PtTi2(100) surface (space group I4/mmm), 6.3 Å slab / r2SCAN+SOC / average DOS within approximately ±0.2 eV of the Fermi level 0.924 states/eV per atom
ZnMgCd2O4 (space group P1) / HSEsol / calculated energy gap 1.90 eV
InAuMg2 (space group P4/mmm), calcium substitutional on magnesium, sublattice concentration 1/16 / HSE06 / substitution energy -0.34 eV
La6Sn3O2 (space group I4/mmm), (101) surface, 4.8 Å film / SevenNet-0 (machine-learned potential) / γ_surf 0.61 J/m^2
Pd9Te16N2 (space group P1), middle pair / rev-vdW-DF2 (remark: doubtful: it includes the strain energy of another functional's geometry) / pairwise interaction energy ΔE_int (positive = repulsive) -0.046 eV
Al3Ag5(100) surface (space group C2/m), 13.9 Å slab / TM (remark: doubtful: it includes the strain energy of another functional's geometry) / γ_surf 1.21 J/m^2
PtSbSe(010) surface (space group Pmn21), 20.7 Å slab / r2SCAN+SOC / average DOS within approximately ±0.2 eV of the Fermi level 0.483 states/eV per atom
Al2InNiRh2Hf3 (space group Cm), neutral aluminum on the rhodium site, 27-atom cell, μi = μi(pure element) / r²SCAN / ΔEf 1.55 eV
AlGaIn2N4 (space group Amm2), neutral vacancy on the nitrogen sublattice (next to 2 Ga and 2 In), 32-atom cell, μi = μi(pure element) / HSE06 (remark: doubtful: it includes the strain energy of another functional's geometry) / ΔEf 2.48 eV
AlRbSe2 (space group C2/c) / WC / median photon energy of the optical transitions 6.141 eV
Ta2TiSe4 (space group C2/m) / r²SCAN / lattice parameter along the a axis 14.03 angstrom / length of lattice vector b 3.466 angstrom / c-axis lattice parameter 6.314 angstrom / calculated density 8.630 g/cm3 / avg. NN distance rNN 2.602 angstrom / conventional unit cell angle β 114.6 degrees
Ga4InP3NSb (space group Cm) / PET-OMat-S (machine-learned potential) / bulk elastic modulus 72 GPa
Sn3Si2 (space group Imma) / r²SCAN / lattice parameter along the a axis 4.274 angstrom / length of lattice vector b 4.332 angstrom / c-axis lattice parameter 30.84 angstrom / calculated density 4.796 g/cm3 / avg. NN distance rNN 2.590 angstrom / average distance between Si and its 4 nearest neighbours 2.546 angstrom
Ca2PtAu (space group Amm2) / MS-PBEl / calculated energy gap 0.00 eV
NaSe(11-20) surface (space group P63/mmc), 11.6 Å slab / PET-OMAD-S (machine-learned potential) / γ_surf 0.38 J/m^2
MgRb2Cl2I2(100) surface (space group I4/mmm), 10.2 Å slab / mBEEF / CBM depth below vacuum 1.86 eV
Zn2Cd2MgO5 (space group I-4m2), neutral interstitial lithium atom, 50-atom supercell / r2SCAN+D3(BJ) / calculated maximum bandgap in the neighbourhood of the Fermi energy 0.918 eV / calculated energy separation between the highest filled and lowest empty states 0.000 eV
BaZrO3 (space group I4/mcm), Re substituting for Zr, 1 in 6 / Hartree-Fock / net spin magnetic moment per cell 3 μ_B / maximum atom-resolved spin moment 2.061 μ_B
Ca2Ir3O8 (space group R-3m), neutral Ca interstitial, 26-atom cell / r²SCAN (remark: doubtful: the average over energy may be far from the value at the Fermi level itself, and can even change the other way) / average DOS within approximately ±0.4 eV of the Fermi level 0.362 states/eV per atom
Al3In3P4As2 (space group P3m1), neutral vacancy on the phosphorus sublattice (site 3 of 4), 36-atom cell, μi = μi(pure element) / r2SCAN+D3(BJ) (remark: doubtful: it includes the strain energy of another functional's geometry) / ΔEf 4.06 eV
Al2Cu2S3Se (space group C2), cobalt substitutional on copper, sublattice concentration 1/8 / MACE-MPA-0+D3(BJ) (machine-learned potential) / substitution energy 0.70 eV
CaCs2I2Cl2 (space group I4/mmm) / WC (remark: doubtful: the cell and its end members may not have kept one structure) / formation energy referenced to the I4/mmm phases of Cs2CaI4 and Cs2CaCl4 73.73 meV atom⁻¹
InBi2ScO6 (space group R3), tin substitutional on bismuth (site 2 of 2), sublattice concentration 1/8 / r²SCAN / lattice parameter along the a axis 5.780 angstrom / c-axis lattice parameter 14.49 angstrom / average nearest-neighbor distance at the 6-coordinate dopant site 2.305 angstrom / atomic volume change ΔΩ/Ω0 -1.153 %
Al6Ga2N4Sb3As (space group Cm) / r²SCAN / calculated energy gap 0.00 eV
TaW2N3 (space group P3m1), neutral W vacancy (site 3 of 4), 48-atom cell / OFR2 / average DOS within approximately ±0.4 eV of the Fermi level 0.503 states/eV per atom
NaGaSi (space group P63/mmc), (11-20) surface, 8.2 Å film / r2SCAN+D3(BJ) / γ_surf 1.08 J/m^2
Ti3TaAl2N2 (space group P3m1), C substituting for N (next to 3 Ta and 3 Ti), 1 in 8 / AM05 / average DOS within approximately ±0.4 eV of the Fermi level 0.414 states/eV per atom
MoSnSe4, tellurium substitutional on selenium (next to 2 Mo and 1 Sn) in a sheet, sublattice concentration 1/24 / GGA-PBEsol (remark: doubtful) / electron work function 5.27 eV
Al2CuLiSe4 (space group I-4) / HSE06 / calculated maximum bandgap in the neighbourhood of the Fermi energy 3.019 eV / calculated energy separation between the highest filled and lowest empty states 3.019 eV
Ba2Ag2AsSb (space group P-6m2), (11-20) surface, 7.0 Å film / r2SCAN+D3(BJ)-ATM / γ_surf 0.89 J/m^2
Zn3RuZr2 (space group R-3m) / r2SCAN+SOC / average DOS within approximately ±0.4 eV of the Fermi level 0.831 states/eV per atom
BiTeSe4 (space group P2/m), 2D form, 1-layer-thick film / HSE06+D3(BJ) (remark: doubtful: it includes the strain energy of another functional's geometry) / formation energy 0.13 eV/atom